Simulation summary

With hybrid DFT (HSE06), we obtain for a Ge vacancy near the GeO2/Ge(001) interface (7.9 Å into the Ge from interface 1, at a site bonded to 4 Ge) (remark: one site in one model; not converged with the cell's size; this method missed its lab check) a -1/-2 trap level above the valence band edge of amorphous GeO2 of 3.70 eV and a (-1/-2) charge transition level below the CBM of amorphous GeO2 of 1.49 eV.